At the HSE06 ΔSCF on r2SCAN+rVV10 geometries level, a C atom (bonded to 3 H and Si; one of 3 alike) of intact adsorbed SiMe3(NMe2) on clean β-Ga2O3(010) surface (surface concentration Γ = 0.73 nm⁻²) (remark: not checked against measurements; the surface is metastable, as it has a lower form) shows a core-level C 1s binding-energy shift (relative to C bonded to 3 H and Si in gaseous SiMe3(NMe2)) of 0.44 eV.

At the harmonic transition-state theory on r2SCAN+rVV10//rev-vdW-DF2 level, the reaction Hf(N(CH3)2)3(Cp)* + H* → Hf(N(CH3)2)2(Cp)* + HN(CH3)2* on Si-terminated HfSi(210) (axes b < c < a) (remark: the same calculation in rev-vdW-DF2 missed its lab check on barriers; only an estimate, as no saddle converged) shows a log10 of the forward rate constant in s⁻¹ (200 °C, per site at unit coverages) of -6.2, a log10 of the forward rate constant in s⁻¹ (300 °C, per site at unit coverages) of -3.1, a log10 of the forward rate constant in s⁻¹ (400 °C, per site at unit coverages) of -0.8 and a log10 of the backward rate constant in s⁻¹ (300 °C, per site at unit coverages) of -18.6.

According to HSE06, a nearest-neighbor Mg(Si)–Ge(Si) pair in alpha-quartz silicon(IV) oxide (charge -1, spin 1/2, about C1 symmetry, nucleus: Si with 4 O at 1.61 to 1.62 Å, 5.78 Å from the atom with the most spin) (remark: HSE06, which gave the structure, may spread the hole too far; the isotropic part lacks core polarization) has a principal ²⁹Si hyperfine value (smallest in size) of 0.63 MHz, a principal ²⁹Si hyperfine value (middle in size) of 1.23 MHz and a principal ²⁹Si hyperfine value (largest in size) of 1.31 MHz.

At the PBEsol on HSE06 geometries level, Mg on Al's site next to Si on Al's site in θ-Al2O3 (C2/m) (charge +1, spin 1/2, on the Al site with 4 O at a mean 1.77 Å and the Al site with 6 O at a mean 1.93 Å, about C1 symmetry, nucleus: Al with 4 O at 1.73 to 1.83 Å, 1.83 Å from the atom with the most spin) (remark: HSE06, which gave the structure, may spread the hole too far; the isotropic part lacks core polarization) shows an isotropic ²⁷Al hyperfine coupling a of -14.9 MHz and an axial ²⁷Al hyperfine coupling b (A∥ = a + 2b) of 0.56 MHz.

According to HSE06, the Lu(Hf) defect in monoclinic hafnium(IV) oxide (P21/c) (charge +1, spin 1, about C1 symmetry, nucleus: Lu with 7 O at 2.15 to 2.35 Å, part of the defect, 2.35 Å from the atom with the most spin) (remark: a lower, rearranged state exists) has a net spin on the atom (in its Voronoi cell) of -0.002 electrons, a net s spin on the atom (in its PAW sphere) of -0.002 electrons, a net p spin on the atom (in its PAW sphere) of -0.001 electrons, a net d spin on the atom (in its PAW sphere) of -0.010 electrons and a net f spin on the atom (in its PAW sphere) of 0.009 electrons.

At the HISS level, a nearest-neighbor B(Ga)–As(N) pair in wurtzite gallium mononitride (P63mc) (spin state with total moment 0 μB for defect charge +2 and 1 μB for defect charge +1) (remark: such values missed their lab check) shows a vertical emission energy if radiative (electron capture at charge +2) of 0.96 eV and a vertical photoionization energy (hole release from charge +2) of 3.09 eV.

At the PBEsol ΔSCF on r2SCAN+rVV10 geometries level, a surface Ta atom (bonded to 5 N, and to F of the adsorbate; 0.5 Å below the adsorbate-free surface's top heavy atom) beside reacted CH3F (split into CH3 (on Ta) and F (on Ta)) on distorted form of the adsorbate-free c-TaN(100) surface (surface concentration Γ = 0.65 nm⁻²) (remark: its lab check passed, but had no case like this; the thin slab distorts; the surface is metastable, as it has a lower form; the slab is probably too thin, so it may be 0.4 eV off; other products may be lower) shows a core-level Ta 4f7/2 binding-energy shift (relative to the substrate's own line) of 0.30 eV.

According to transition-state theory on HSE06-D3(BJ)//r2SCAN+rVV10 with a ωB97M-V cluster correction, the etch step (*Ge)2(*GeH)GeF + HF(g) → (*Ge)2GeF2 + *GeH2 (HF breaking the Ge-Ge dimer bond) on Ge(100)-2×1 with the dangling bond of every dimer atom saturated by one H (1.28 nm² surface cell) (remark: r2SCAN+rVV10 missed its lab check on barriers) has a log10 of the rate constant of crossing the barrier in s⁻¹ (from the adsorbed state, 25 °C) of -13.5, a log10 of the rate constant of crossing the barrier in s⁻¹ (from the adsorbed state, 250 °C) of -2.2 and a log10 of the rate constant of crossing the barrier in s⁻¹ (from the adsorbed state, 600 °C) of 3.8.

According to RPBE on r2SCAN geometries, vacancy-assisted Ir migration in zirconium boride (ZrB2) (P6/mmm) (Zr-substitutional, in a pair with V_Zr, rich limits at Δμ_i = 0 or zero vacancy formation energy, whichever is reached first, without other compounds) (remark: the same calculation in r2SCAN missed its lab check; may not be converged with the cell's size; diffusion in real samples may be far faster) has an activation energy of diffusion with equilibrium vacancies (Zr-rich) of 9.00 eV and an activation energy of diffusion with equilibrium vacancies (B-rich) of 6.01 eV.

According to RPBE, Sb on Co's site in Co (Fm-3m) (remark: this method missed its lab check) has an isotropic principal value of the elastic dipole (positive if it expands the crystal) of 10.1 eV.

According to r²SCAN, a Si vacancy with added 2 H near the interface of pseudomorphic Si0.75Ge0.25 on Si(001) (3.4 Å deep in Si0.75Ge0.25, measured from interface 1) (remark: one site in one model; not checked against measurements) has a binding energy (positive if bound) relative to 2 separate atoms of interstitial H 8.3 Å into the Si0.75Ge0.25 (Fermi level at mid-gap of Si0.75Ge0.25) of 4.14 eV and a binding energy (positive if bound) relative to 2 separate atoms of interstitial H 8.3 Å into the Si0.75Ge0.25 (Fermi level at the CBM of Si0.75Ge0.25) of 3.09 eV.

At the PBEsol + non-self-consistent spin-orbit coupling on rescaled r2SCAN geometries level, a suspended (10-10)-oriented film, 1.68 nm in thickness, of dipalladium silicide (Pd2Si) (P-62m) (21-atomic-layer slab, both surfaces Pd-terminated, unrelaxed spacing of 0.34 Å to the subsurface Si layer, T = 300 K, transport along [1-210]) (remark: not checked against measurements) shows a ballistic conductance per width of 5.66 G₀/nm, a ballistic conductance per cross-sectional area of 0.262 ×10¹⁵ S/m², a ratio to the bulk's ballistic conductance per area of 0.749 and a ratio to the bulk's conductivity (at the same constant relaxation time) of 0.531.

According to binary-encounter-Bethe (BEB) theory on G0W0 levels//ωB97X-D3(BJ), gaseous MgPhCl (name: chloro(phenyl)magnesium) (remark: not checked against measurements) has a total electron-impact ionization cross section at 10 eV of 0.322 Å², a total electron-impact ionization cross section at 12 eV of 1.44 Å², a total electron-impact ionization cross section at 15 eV of 4.27 Å², a total electron-impact ionization cross section at 20 eV of 9.00 Å², a total electron-impact ionization cross section at 30 eV of 15.3 Å² and a total electron-impact ionization cross section at 50 eV of 20.0 Å².

At the PBE0-D3(BJ)//ωB97X-D3(BJ) level, the gas-phase dissociative electron attachment e⁻ + TiCl3(dmae) → TiCl3 + dmae⁻ (dmae: 2-dimethylaminoethoxo) (remark: not checked against measurements) shows a thermochemical threshold energy at 0 K of 2.61 eV.

According to r2SCAN+rVV10//rev-vdW-DF2, the elementary step SiH3Cl(ads) → SiH2Cl(ads) + H(ads) on CsCl-structured RuSi(110) terminated by both Ru and Si, at a trimethylenemethane precoverage of 2.1 nm⁻² (0.97 nm² cell, tmm: trimethylenemethane) (remark: the same calculation in rev-vdW-DF2 missed its lab check on clean surfaces' barriers; it may split as it lands) has an activation barrier from the adsorbed reactant of 0.38 eV.

At the HSE06 ΔSCF level, an O atom (bonded to 2 Hf at 2.08 to 2.10 Å and 1 In at 2.13 Å; 1.9 Å from the defect's centre; 0.9 Å into the amorphous HfO2 from the interface) at an O vacancy (charge +2; 0.7 Å into the amorphous In3GaZn2O8 from the interface) in a stack of a-HfO2 on a-In3GaZn2O8 (remark: atoms' shifts narrowly missed their lab check; one small model of the interface) shows a core-level O 1s binding-energy shift (relative to the same atom without the defect) of 0.76 eV.

At the r²SCAN level, an O atom (bonded to 4 In; 3.42 Å from the defect) at interstitial H (charge +1; as a hydroxyl; nearest metals In at 2.6 Å, In at 2.6 Å, In at 2.6 Å, In at 2.7 Å and In at 2.8 Å) in amorphous In2O3 (remark: such values missed their lab check; a learned potential made the glass) shows a quadrupole coupling C_Q of ¹⁷O of 1.27 MHz and a field-gradient asymmetry η of 0.59.

At the r2SCAN ΔSCF level, an O atom (of a hydroxyl; neighbours Ga at 1.84 Å (which has 4 O), Ga at 1.93 Å (5 O); H at 1.008 Å; 1.01 Å from the defect) at interstitial H (charge +1; as a hydroxyl; nearest metals Ga at 2.3 Å, Ga at 2.5 Å, Ga at 2.5 Å, Ga at 2.7 Å and Zn at 2.8 Å) in amorphous oxide of Ga and Zn in the atomic ratio 2:1 (remark: a learned potential made the glass; includes a lasting rearrangement of the glass; without the cell's charged background, about 0.2 eV higher per unit of positive charge) shows a core-level O 1s binding-energy shift (relative to its element's mean in the defect-free film) of 1.28 eV.

According to HSE06, near-interface Zn_Hf in an a-HfO2/a-InGa3Zn2O8 stack (a-HfO2 side, 0.9 Å from interface 2, site with 6 O nearest neighbors) (remark: one site in one model; involves a charge at which the stack's own anions bond to each other; this method missed its lab check) has an effective correlation energy U (charge -1) of -0.73 eV.

According to r2SCAN ΔSCF on r2SCAN+rVV10 geometries, an N atom (in C4H12N2Ti; bonded to 2 C and Ti) of the adsorbed product of the step Ti(NMe2)3* → Ti(NMe2)2* + NMe2* (earlier: Ti(NMe2)4 dissociates at its bond to NMe2) on bare Ir(111) (coverage 0.98 per nm²) (remark: its lab check passed, but had no case like this; the product may have lower forms) has a core-level N 1s binding energy (from the Fermi level, calibrated to one measured line) of 397.61 eV.

At the r2SCAN ΔSCF on r2SCAN+rVV10 geometries level, a C atom (in C5H16NSi2; bonded to 3 H and Si; one of 5 alike) of reacted SiMe3(NHSiMe3) (split into C5H16NSi2 (on Al and N) and CH3 (on Al)) on clean AlN(10-10) (surface concentration Γ = 0.59 nm⁻²) (remark: its lab check passed, but had no case like this; other products may be lower) shows a core-level C 1s binding energy (from the vacuum level of the adsorbate-free surface, calibrated to one measured line) of 289.13 eV.

According to PBEsol, V(Nb)-mediated Pd(Nb) diffusion in bcc columbium (path: the lowest for long-range travel) (remark: this method makes the host too soft in shear; an unconfirmed saddle; this method missed its lab check) has a slope of the migration barrier with tensile biaxial strain in the (110) plane (minimum over orientations) of -64 meV/%, a slope of the migration barrier with tensile biaxial strain in the (110) plane (maximum over orientations) of 53 meV/% and a slope of the migration barrier with tensile strain under uniaxial stress along [100] of -4 meV/%.

At the r2SCAN+rVV10 level, Ag(111) slab, initially bare, with Br surface coverage of 6.9 atoms per square nanometre (0.86 nm² surface cell) (remark: a rebuilt layer, which a real surface needn't reach; from a provisional projection) shows a mean ICOHP of the intact back bonds to Ag before the modification (surface Ag bonded to 2 Br of the added atoms) of -0.62 eV and a mean ICOHP of the intact back bonds to Ag after the modification (surface Ag bonded to 2 Br of the added atoms) of -0.59 eV.

At the r2SCAN+rVV10 level, the removal of one surface atom as GaH(g) on H adsorbed on clean GaAs(110), coverage 3.0 nm⁻² (1.35 nm² surface cell) (remark: not checked against measurements; an upper bound) shows a removal energy (at the easiest site found, with any ligands taken from the surface) of 4.13 eV.

At the DD-r2SCAN level, the Rh(Hf) defect in hafnium zirconate (HfZrO4) (Pc) (spin state with total moment 1 μB for defect charge 0 and 0 μB for defect charge -1) shows a transition level above valence band (0/-1) of 2.25 eV and a transition level below conduction band (0/-1) of 4.08 eV.

According to PBEsol on r2SCAN geometries, the (111) coherent twin boundary in aluminium antimonide (AlSb) (F-43m) (rotation-type twin) (remark: not checked against measurements) has a fault energy of 9.2 mJ/m².

At the r2SCAN on r2SCAN+rVV10 geometries level, the reaction Ge-Ge + H2 → Ge-H + H-Ge of one molecule with one Ge-Ge bond in GeSe glass (at one 2.52 Å bond picked as typical, with the attacked Ge bonded to 4 Ge, and the leaving Ge to 2 Se and 2 Ge at angles of 85°, 114° and 120° to the bond) (remark: not checked against measurements; a learned potential made the glass) shows an energy of the molecule beside the bond before it reacts (relative to the free gas and the empty glass) of 0.25 eV.

According to HSE06, a nearest-neighbor O(i)–H(i) pair in 4H-carborundum (μ_tot(q = 0) = 1 μB, μ_tot(q = -1) = 0 μB, q = 0 in a metastable atomic configuration) (remark: one charge is never the lowest (negative U)) has a transition level above valence band (0/-1) of 0.72 eV and a transition level below conduction band (0/-1) of 2.42 eV.

According to PBE0-D3(BJ)/SMD//B3LYP-D4, the aqueous cleavage of the Si-Si bond of SiH2(OH)-Si(SiH3)2GeH3 (a cluster model of SiGe) by HF2⁻ (3 further explicit waters, etchant at 1 mol/L, associative path) (remark: this method missed its lab check; rough, as its top isn't a saddle) has a Gibbs energy barrier at 25 °C (largest rise from the reactants or any minimum reached first) of 59.3 kJ/mol and a log10 of the Eyring rate per bond in s⁻¹ (25 °C, 1 mol/L of etchant) of 2.4.

At the HSE06 level, the P(i) defect in cubic boron monoarsenide (defect charge of +1) (remark: from a small supercell, whose images affect the defect strongly) shows a distance from P to As (the 3rd nearest As) of 2.70 Å, a stretching force constant between P and As (the 3rd nearest As) of 4.5 eV/Å², a distance from P to B (the 4th nearest B) of 2.74 Å and a stretching force constant between P and B (the 4th nearest B) of 0.3 eV/Å².

According to PBEsol, the band of the antisymmetric Si-C stretch of CH3 bonded to Si (mixed with the rock of CH3 bonded to Si; 2 modes per cell) at the reacting site after the step O-H* + SiMe3(NMe2) → O-SiMe3* + HNMe2 on hydroxylated bixbyite Y2O3(111) slab carrying 3.1 bridge-bonded OH per nm² (cell area 1.9 nm²) (remark: not checked against measurements; the product may have lower forms; rough, from few k-points) has an infrared intensity (per cell, summed over both in-plane directions) of 3.0 km/mol.

At the r2SCAN on HSE06 geometries level, a nearest-neighbor Y(La)–Hf(La) pair in hexagonal lanthanum sesquioxide (P-3m1) (charge 0, spin 1/2, about C1 symmetry, nucleus: Y with 5 O at 2.22 to 2.43 Å, part of the defect, 3.58 Å from the atom with the most spin) (remark: the isotropic part lacks core polarization) shows an isotropic ⁸⁹Y hyperfine coupling a of 1.95 MHz and an axial ⁸⁹Y hyperfine coupling b (A∥ = a + 2b) of -1.19 MHz.